compound, space group, case, method, remark, result
LaYH2O4, Pm, 1 + 1 superlattice, MACE-MPA-0 (machine-learned potential), -, formation energy -2.77 eV atom⁻¹
hexagonal HfSi2C3, P63mc, -, DFT (PBEsol), -, effective mass of electrons 0.66 m_e
monoclinic ordered HfSSe0.5Te0.5, Cm, -, DFT (LDA), doubtful: it includes the strain energy of another functional's geometry, formation energy -1.36 eV atom⁻¹
orthorhombic Cu4CoNiSn2, Amm2, "superlattice, 1/1 stacking", DFT (PBE), -, average bond length from Co to its 12 closest atoms 2.691 Å
cubic Li2Zn3Te4, P-43m, -, PBEsol+D3(BJ), doubtful: it includes the strain energy of another functional's geometry, formation energy -0.52 eV atom⁻¹
CuNiInSb, Pm, 1 + 1 superlattice, SevenNet-0 (machine-learned potential), -, compression modulus 90 GPa
tetragonal Co2NiIrAl4, P4/mmm, "superlattice, 1/1 stacking", DFT (PBEsol), -, average volume per atom 12.0 Å3/atom
ScBiSe2Te, -, "sheet, untwisted bilayer, Te over deeper-lying Se", hybrid DFT (HSE06), "doubtful: the step to a band edge, which was taken from another method's bands, may not hold here", ionisation energy 6.58 eV
Ta2SiS2, -, sheet, LDA (VWN), -, N(E) within ~0.2 eV of E_F 0.358 states/eV per atom
PtS2 (platinum disulfide), -, "sheet, double layer, interlayer rotation 180°, S over a subsurface S site", PBE+D3(BJ), -, a-axis length 3.543 Å; mean nearest-neighbor separation 2.388 Å; height difference Δz between the highest and lowest atoms 7.622 Å; centre-to-centre interlayer spacing 5.149 Å
monoclinic Na6ZnAl2, C2/m, -, DFT (PBEsol), doubtful: it includes the strain energy of another functional's geometry, formation energy 0.13 eV atom⁻¹
cubic ordered Hf0.5Zr0.5V2, F-43m, "superlattice, 1/1 stacking", WC, -, N(E) within ~0.4 eV of E_F 1.989 states/eV per atom
SnSSe, -, sheet, r²SCAN+D3(BJ), -, a-axis length 3.739 Å; mean nearest-neighbor separation 2.627 Å; height difference Δz between the highest and lowest atoms 3.042 Å
trigonal ordered Cd0.5Zn0.5S0.5Se0.5, P3m1, -, DFT (LDA), -, effective mass of electrons 0.10 m_e
tetragonal Zn2GeSe2S2, P-42m, "superlattice, 2/2 stacking", DFT (LDA), -, formation energy -0.57 eV atom⁻¹
tetragonal ordered Mg0.25Zn0.25Cd0.5O, P-4m2, "superlattice, 1/1 stacking", DFT (PBE), -, directional harmonic mean hole mass ⟨1/m_h*⟩⁻¹ 0.353 m_e
triclinic Ge2SiCAs4O2, P1, "superlattice, 2/2 stacking", DFT (PBEsol), -, mean shortest distance from C to any other atom 1.352 Å
tetragonal AgPtCuAl, P4/mmm, "superlattice, 2/2 stacking", EAM (force field), -, average volume per atom 14.8 Å3/atom
InGaTe2, -, "sheet, two layers, parallel, Te over Te", HSE06@PBE, -, calculated E_gap 1.61 eV
GeScSbSe4, -, sheet, PBE+D3(BJ), doubtful, electron affinity 4.83 eV
tetragonal La4BiSbO4, P4/nmm, "superlattice, 2/2 stacking", DFT (r2SCAN), -, average volume per atom 23.3 Å3/atom
CdHgSeTe, R3m, -, DFT (PBE), -, average volume per atom 33.3 Å3/atom
Hf3Ta3Ti2, Pmma, 2 + 2 superlattice, rSCAN, doubtful: it includes the strain energy of another functional's geometry, formation energy 0.14 eV atom⁻¹
CdSiSeTe2, -, sheet, rSCAN, doubtful, workfunction 4.70 eV
ordered In0.5Ga0.5S, -, sheet, hybrid DFT (HSE06), doubtful, ionisation energy 6.80 eV
orthorhombic Ni4PtGeSi2, Pmm2, "superlattice, 1/1 stacking", PET-OMat-S (machine-learned potential), -, compression modulus 163 GPa
Pt2GeSi, Pmc21, -, DFT (PBE), -, a-axis length 3.683 Å; b-axis lattice constant 6.092 Å; c-axis length 5.741 Å; mass density 12.65 g/cm³; mean nearest-neighbor separation 2.449 Å; average bond length from Pt to its 10 closest atoms 2.736 Å
monoclinic ordered Mo0.5W0.5O3, P21/m, "superlattice, 2/2 stacking", PET-MAD-S 1.6 (machine-learned potential), -, polycrystalline shear modulus in the Voigt-Reuss-Hill approximation 76.86 GPa; Hill Young's modulus E_H 188.9 GPa
tetragonal ordered Pt3Sb0.5As0.5, P4/nmm, "superlattice, 2/2 stacking", vdW-DF-C09, doubtful: it includes the strain energy of another functional's geometry, formation energy -0.04 eV atom⁻¹
trigonal ordered Cd0.25Hg0.25Zn0.5Te, P3m1, "superlattice, 1/1 stacking", MACE-MPA-0 (machine-learned potential), -, average volume per atom 33.2 Å3/atom
tetragonal ordered Ba0.5Sr0.5TiO3, P4mm, "superlattice, 2/2 stacking", DFT (PBE), -, directional harmonic mean hole mass ⟨1/m_h*⟩⁻¹ 1.355 m_e
orthorhombic TaNbCN, Pma2, "superlattice, 2/2 stacking", DFT (PBE), -, average bond length from C to its 6 closest atoms 2.220 Å